According to PBE+D3, a two-dimensional structure of CdI2-type SnSe2 (3L) has a cleavage energy of 0.3 J/m2.
At the PBEsol level, the (001) face of TiO2-B (film 12.7 angstroms in thickness) shows a calculated smallest direct gap of 2.670 eV. Measurements on bulk TiO2 (anatase, I41/amd) find a smallest direct gap of 3.5 eV.
According to PET-OMAD-S (machine-learned potential), the (0001) face of hcp Cu (film 12.5 angstroms in thickness) has a surface energy of 1.6 J/m2. When Cu (Fm-3m) is measured, the mean surface energy is 1.65 J/m² (solid-vapour).
According to PBEsol, ScInO3 (R32) has a volume of 12 Å³/atom.
According to SevenNet-0 (machine-learned potential), a C_N center in w-AlN (site fraction 1/18) has a substitution energy of 3.8 eV.
At the r2SCAN level, a Ge_N center (site 1 of 2) in β-Sn3N4 (site fraction 1/16) (remark: doubtful) shows a net spin moment of the cell of 0.333 μB and a largest spin moment on one atom of 0.023 μB.
According to PBE, the (001) face of HgSb4 (P21/c) (film 14.3 angstroms in thickness) has a work function of 4.5 eV.
According to PBE, Cr2C (P-3m1) has a calculated band gap of 0.0 eV.
At the PBE level, the (10-10) face of Pd2Si (P-62m) (film 22.4 angstroms in thickness) shows a work function of 4.6 eV. Measurements on Pd2Si (P-62m) find a work function of 5.1 eV (approximate mid-value of reported values).
At the HSEsol level, the (11-20) surface of wurtzite InN (P63mc) (3.6 Å film) shows a calculated band gap of 2.0 eV. In the lab, bulk InN (P63mc) shows a band gap of 0.7 eV (approximate).
According to r2SCAN, a slab model of the (11-20) surface of CoNiSi4 (t_film ≈ 9 Å, surface ∥ parent {110}_cubic, outermost Co → Pt) has a density of states within about 0.2 eV of the Fermi level of 0.246 states/eV per atom.
According to PBEsol, Sr2HfTiO6 (P4mm) has an energy of formation of -3.4 eV/atom.
At the SevenNet-l3i5 (machine-learned potential) level, the (001) surface of MnS2 (Pa-3) (10.9 Å film) shows a surface energy of 0.7 J/m2.
According to LDA, a two-dimensional structure of NiSO (R3m) (2L) has a cleavage energy of 0.1 J/m2.
According to HSE06@PBE, the (100) face of ordered KCl0.6Br0.4 (C2/m) (film 13.3 angstroms in thickness) has an ionization energy of 7.3 eV.
At the LDA level, the (0001) surface of lonsdaleite (C) (P63/mmc) (12.5 Å film, hydrogen-capped) shows an electron affinity of 0.9 eV.
According to PET-OMat-S+D3(BJ) (machine-learned potential), Sb2SeSTe (Pm) has an energy of formation of -0.2 eV/atom.
At the optB88-vdW level, HfPt2Se2S3Te (Cm) shows a volume of 23 Å³/atom.
At the PBE level, InGa3P2As2 (Fmm2) shows a mean distance from Ga to its 4 nearest neighbours of 2.447 Å.
At the LDA level, the (11-20) face of CaZn2Sb2 (P-3m1) (film 6.6 angstroms in thickness) shows an ionization energy of 4.0 eV.
According to PBE, PbGe2 (P-6m2) has an energy of formation of 0.2 eV/atom.
According to LDA, a V_S× center (site 4 of 5) in Hf3ZrS5Se3 (Pm) (relative to the pure elements, supercell of 24 atoms) (remark: doubtful: it includes the strain energy of another functional's geometry) has a defect formation energy of 4.6 eV.
At the r2SCAN level, the (11-20) surface of HgZnSSe (P3m1) (8.1 Å film) shows an electron affinity of 4.4 eV.
At the PET-OMat-S+D3(BJ) (machine-learned potential) level, CsPbBr2Cl (P4/mmm) (remark: doubtful: the cell and its end members may not have kept one structure) shows an energy of mixing from CsPbBr3 and CsPbCl3 in the Pm-3m structure of 1.306 meV/atom.